- diamond-cubic Ge, P_Ge center, experimental lattice constant, charge state +1, Td symmetry: DFT (PBEsol) P–Ge separation averaged over 4 neighbours of the defect's phosphorus atom (64-site supercell, single-k-point sampling) 2.422 angstrom
- α-cristobalite SiO2(101) with 4.9 single silanols per nm², F atom (bonded to Si of the surface) of reacted XeF2 (split into FHOXe (with OH from the slab, with no bond to the surface) and F (on Si)), coverage 0.61 per nm²: PBEsol ΔSCF on r²SCAN+rVV10 geometries (remark: its lab check passed, but had no case like this; other products may be lower) F 1s XPS peak position on a binding-energy scale zeroed at the adsorbate-free surface's vacuum level and calibrated with one measured line 692.39 eV
- Mo(110), with half a layer of O in threefold hollows (2×1), surface Mo atom (bonded to O and 10 Mo, and to 2 O of the adsorbate; 1.1 Å below the adsorbate-free surface's top heavy atom; Mo-O 2.10 Å, Mo-Mo 2.64 to 3.19 Å, Mo-adsorbate O 2.13 to 2.34 Å) beside intact adsorbed hexafluoroacetylacetone (enol), coverage 0.89 per nm²: r²SCAN on r²SCAN+rVV10 geometries (remark: at best metastable, as a reacted form is lower) Mo Bader charge (ground state) 0.70 e, Mo Bader charge (core-hole state, incl. hole charge) 0.25 e
- polar orthorhombic (Pca21) ZrO2 with Y on 6.25% of the cation sites and Ta on 6.25% of the cation sites, (001) film at +2% biaxial strain, one quasi-random Zr28Y2Ta2O64 cell, single domain, axis 1 the long one and 3 along the polarization as counted from fluorite: DFT-LDA (remark: not checked against measurements) piezoelectric modulus d33,f of a laterally clamped film along the surface normal -7.17 pm/V
- amorphous InGaZnO4 of low density (5.24 g/cm³), H atom (neighbours Ga at 1.62 Å (which has 3 O), In at 2.29 Å (5 O); nearest O at 2.75 and 2.79 Å) at an O vacancy holding two H (charge +2; as one H on metal and a hydroxyl; the missing O was bonded to 2 In and 1 Ga; nearest metals Ga at 1.8 Å, In at 2.3 Å, In at 2.4 Å, Ga at 3.2 Å and In at 3.4 Å): HSE06 on r²SCAN geometries (remark: such values missed their lab check, which had only other elements; a learned potential made the glass) C_Q(²H) 0.067 MHz, quadrupolar asymmetry 0.07
- amorphous indium gallium oxide with an atomic In:Ga ratio of 2:1, O atom (bonded to 4 In; 3.44 Å from the defect) at an O vacancy holding one H (charge +1; as H on metal; the missing O was bonded to 2 In and 1 Ga; nearest metals In at 2.0 Å, In at 2.1 Å, Ga at 2.8 Å, In at 3.1 Å and Ga at 3.2 Å): LAK on r²SCAN geometries (remark: such values missed their lab check; a learned potential made the glass; includes a lasting rearrangement of the glass) ¹⁷O quadrupolar coupling constant C_Q 2.52 MHz
- boron-doped wurtzite AlN (16.7% of cation sites), (0001) film, biaxial strain ε = +3%, one Al40B8N48 quasirandom cell, no domain walls: r²SCAN+rVV10 (remark: not checked against measurements) elastic stiffness C11 347 GPa, elastic stiffness C12 94 GPa, elastic stiffness C13 110 GPa, elastic stiffness C33 325 GPa, elastic stiffness C44 137 GPa
- amorphous indium zinc oxide with an atomic In:Zn ratio of 1:3, Zn atom (neighbours O at 1.94, 1.94 and 1.98 Å; nearest metal Zn at 2.93 Å; 1.85 Å from the defect) with the most spin in its sphere at an O vacancy (charge +1; the missing O was bonded to 1 In and 3 Zn; nearest metals Zn at 1.9 Å, Zn at 2.0 Å, Zn at 2.4 Å, In at 2.6 Å and Zn at 3.1 Å): HSE06 on r²SCAN geometries (remark: a learned potential made the glass; it may ionize in a larger cell; this form is never the stable one in HSE06) local s spin magnetization inside the PAW sphere 0.039 electrons, p-orbital spin population in the atom's PAW sphere 0.034 electrons, d-orbital spin population in the atom's PAW sphere 0.004 electrons
- cyclo[CH2CH2CH2CH2CH]* ⟶ cyclo[CH2CH2CH2CHCH]* + H* on Al3Ta(110) with Al termination: harmonic transition-state theory on r²SCAN+rVV10//rev-vdW-DF2 (remark: the same calculation in rev-vdW-DF2 missed its lab check on barriers) log10 of the forward rate constant in s⁻¹ at 200 °C 2.5, log10 of the forward rate constant in s⁻¹ at 300 °C 4.4, log10 of the forward rate constant in s⁻¹ at 400 °C 5.7, log10 of the site-normalized backward rate constant in s⁻¹ at unit coverages, 300 °C 10.7
- PO* dissociation to O* and P* on the Al-terminated RuAl(100) surface: RPBE//rev-vdW-DF2 (remark: not checked against measurements) reaction energy for separately adsorbed reactants and products -0.94 eV
- gaseous IrO, name: iridium monoxide: binary-encounter-Bethe (BEB) theory on Hartree-Fock orbitals with an ωB97M-V threshold (remark: not checked against measurements; Hartree-Fock's electronic state may differ from DFT's; a ground state's spin is unsure) total electron ionization cross section at 10 eV 0.0550 Å², total electron ionization cross section at 12 eV 0.408 Å², total electron ionization cross section at 15 eV 1.43 Å², total electron ionization cross section at 20 eV 3.05 Å², total electron ionization cross section at 30 eV 5.18 Å², total electron ionization cross section at 50 eV 6.85 Å²
- otherwise H-covered Si(001)-2×1 with rebonded SB steps, reaction Si2H6(g) → Si2H5* + H* (dissociative adsorption) at the two atoms of the upper terrace's last dimer (bare Si and bare Si), 4.73 nm² cell: HSE06-D3(BJ)//r²SCAN+rVV10 (remark: not checked against measurements; a bare dimer is flat rather than buckled in some state) pre-reaction adsorption energy, negative when bound -0.55 eV, energy of the product relative to the separated reactants -2.54 eV
- MoP [No. 187], copper diffusion by exchange with a vacancy, occupying the Mo lattice site, associated with a missing Mo atom: DFT (r2SCAN) (remark: a structure wasn't relaxed in its final electronic state) q_Bader(Cu) at the transition state 0.41 e, m_Cu at the TS 0.0 μB, relaxation volume ΔV_rel at the transition state 5.1 Å3, shortest Cu–P separation in the transition-state geometry 2.44 angstrom, shortest Cu–Mo separation in the transition-state geometry 3.07 angstrom
- gaseous MnI(CO)4, name: tetracarbonyliodomanganese: binary-encounter-Bethe (BEB) theory on Hartree-Fock orbitals with an ωB97M-V threshold (remark: not checked against measurements; its ionization threshold is unsure; Hartree-Fock's electronic state may differ from DFT's) rate coefficient for ionization by electron impact (Maxwell–Boltzmann distribution, k_BT_e = 2 eV) 6.8e-16 m³/s, rate coefficient for ionization by electron impact (Maxwell–Boltzmann distribution, k_BT_e = 3 eV) 4.4e-15 m³/s, rate coefficient for ionization by electron impact (Maxwell–Boltzmann distribution, k_BT_e = 5 eV) 2.4e-14 m³/s, rate coefficient for ionization by electron impact (Maxwell–Boltzmann distribution, k_BT_e = 10 eV) 1.2e-13 m³/s
- parallel bilayer of HfS2 on H-MoTe2 in AbA BcA stacking, site letters run upward, cations lowercase and anions uppercase, layers constrained to equal in-plane lattice constants: r²SCAN+rVV10 (remark: not checked against measurements; rough, as the gap is nearly or fully closed) Ev(K) vs. top-surface vacuum level -5.246 eV, VBM weight on layer 1 from the bottom 100 %, VBM weight on layer 2 from the bottom 0.00 %, conduction band edge at M with respect to the vacuum level above the slab -5.192 eV, fraction of the CBM probability density in layer 1 from the bottom 2 %, fraction of the CBM probability density in layer 2 from the bottom 98 %
- transition state of the gas-phase oxidative addition Rh(acac)(cod) + NH3 → RhH(acac)(NH2)(cod), singlet path; acac: acetylacetonate, cod: 1,5-cyclooctadiene: ωB97X-D3(BJ) N-H distance (breaking bond) 1.60 angstrom, N–H Mayer BO (bond being broken) 0.38, bond-forming Rh···N distance 2.04 angstrom, Mayer bond order of the forming Rh-N bond 0.64, bond-forming Rh···H distance 1.55 angstrom, Mayer bond order of the forming Rh-H bond 0.60